According to HSE06 hybrid DFT, the Ag<sub>Sn</sub> defect in rutile SnO<sub>2</sub> (charge -1, spin 1, about D2h symmetry, nucleus: O with 2 Sn at 2.02 Å and 1 Ag at 2.14 Å, 2.14 Å from the atom with the most spin, mean of 4 alike) has a net p-electron spin within the atom's projector augmented-wave sphere of 0.152 electrons.
According to optB88-vdW//rev-vdW-DF2, the reaction CpH* → (Cp)* + H* on Mo/Si-terminated tetragonal MoSi2(110) (remark: the same calculation in rev-vdW-DF2 missed its lab check; the barrier may be too low, as DFT didn't follow the whole path) has an activation energy (E<sub>a</sub>) relative to the adsorbed reactant state of 1.09 eV and an apparent activation barrier, referenced to the gas-phase reactant of -0.60 eV.
At the HSE06 ΔSCF level, an O atom (bonded to 2 Ga at 1.83 to 1.87 Å and 1 Zn at 2.04 Å; 2.1 Å from the defect's centre; 2.2 Å into the amorphous InGaZnO4 from the interface) at an O vacancy (charge +2; 3.9 Å into the amorphous InGaZnO4 from the interface) in a stack of amorphous InGaZnO<sub>4</sub> with an amorphous Al<sub>2</sub>O<sub>3</sub> overlayer (remark: atoms' shifts narrowly missed their lab check; one small model of the interface; includes a wider rearrangement of the stack; an unsure alignment) shows a ΔE<sub>B</sub>(O 1s) referenced to the average line position inside the a-InGaZnO<sub>4</sub> layer without the defect of 0.99 eV.
At the LDA on r2SCAN+rVV10 geometries level, a Pca2_1 ZrO<sub>2</sub> (001) slab in vacuum (6 cation layers) (polar axis c, 1×2 cell, with 2 × (OH⁻ added on the positive face and H⁺ added on the negative face), doped with 1 Al for Zr and 1 F for O per 53 Å² cell, dopants in the outermost cation layer at the polarization's positive face) (remark: not checked against measurements; sensitive to the arrangement of H) shows a change in the vacuum level difference across the slab relative to the undoped slab (positively polarised face minus negatively polarised face) of -0.08 eV.
According to rev-vdW-DF2, OCHCC(O)O* on Ir(100) has a minimum bond length from adsorbed-species oxygen to surface iridium of 2.12 Å, a minimum bond length from adsorbed-species carbon to surface iridium of 2.02 Å, a max. O-C bond length (adsorbate) of 1.41 Å, a carbon–hydrogen bond length in the adsorbate of 1.10 Å and a maximum C-C bond length within the adsorbate of 1.50 Å.
At the PBEsol on HSE06 geometries level, Bi on In's site in bixbyite In2O3 in Ia-3 (charge +1, spin 1/2, on the In site with 6 O at a mean 2.19 Å, about C2 symmetry, nucleus: O with 3 In at 2.17 to 2.26 Å and 1 Bi at 2.23 Å, 2.23 Å from the atom with the most spin, mean of 2 alike) shows an a<sub>iso</sub>(¹⁷O) of -40.6 MHz, a ¹⁷O anisotropic HFCC A<sub>aniso</sub> (A∥ = A<sub>iso</sub> + 2A_aniso) of -13.7 MHz and a Voronoi spin population of the atom of 0.090 electrons.
According to PBEsol ΔSCF on r2SCAN+rVV10 geometries, a surface O atom (bonded to 2 Hf, and to Mo of the adsorbate; 0.3 Å below the adsorbate-free surface's top heavy atom) beside intact adsorbed MoO2Cl2 on hydroxylated monoclinic HfO<sub>2</sub>(001) surface (7.6 bridging OH/nm²) (coverage 0.95 per nm²) (remark: its lab check passed, but had no case like this) has an O 1s binding energy (referenced to the vacuum level of the adsorbate-free surface, calibrated to one measured line) of 536.06 eV and an O 1s core-level shift with respect to the substrate line of 0.66 eV.
According to PBEsol on HSE06 geometries, the Ga<sub>P</sub> defect in cubic InP in No. 216 (charge +3, spin 1/2, about Cs symmetry, nucleus: P with 4 In at 2.51 to 2.58 Å, 4.52 Å from the atom with the most spin, mean of 2 alike) (remark: this charge is never the stable one) has a Voronoi spin population of the atom of 0.047 electrons.
According to PBEsol on r2SCAN geometries, vacancy-mediated vanadium diffusion in Ni<sub>2</sub>Si in No. 62 (on Ni's site, paired with a vacancy of Ni, axes b < a < c) (remark: the same calculation in r2SCAN missed its lab check) has an extrinsic diffusion activation energy (fixed vacancy concentration) of 1.44 eV.
At the HSE06 ΔSCF on r2SCAN geometries level, Bi on La's site in hexagonal La2O3 in P-3m1 (charge +2, on the O site with 4 La at 2.37 to 2.45 Å, atom: O with 1 Bi at 2.21 Å and 5 La at 2.65 to 3.25 Å, 2.2 Å from the defect) (remark: such values missed their lab check) shows a ΔE<sub>B</sub>(O 1s) relative to the same site in the perfect lattice of 0.95 eV and an O 1s core-level binding energy shift relative to the average over O sites in the perfect crystal of 0.69 eV.
According to PBEsol on HSE06 geometries, S on N's site next to a vacancy of Ga in wurtzite GaN in P63mc (charge -1, spin 1/2, about C1 symmetry, nucleus: Ga with 3 N at 1.92 to 1.94 Å and 1 S at 2.27 Å, 5.27 Å from the atom with the most spin) (remark: the isotropic part lacks core polarization) has an isotropic hyperfine parameter a(⁶⁹Ga) of 9.37 MHz and an axial hyperfine coupling constant b of ⁶⁹Ga (with A∥ = a + 2b) of 2.67 MHz.
According to r2SCAN+rVV10, a C atom (in C5H7O2; bonded to 3 H and C; one of 2 alike) of reacted acetylacetone (enol) (split into C5H7O2 (on Zn) and H (on O)) on fluorinated wurtzite ZnO(10-10) with 11.9 F per nm² (coverage 0.75 per nm²) (remark: the surface is metastable, as it has a lower form; other products may be lower) has a d(C–H) of 1.09 Å, a r(C-C) of 1.49 Å and a height above the topmost non-hydrogen atom of the adsorbate-free surface of 1.1 Å.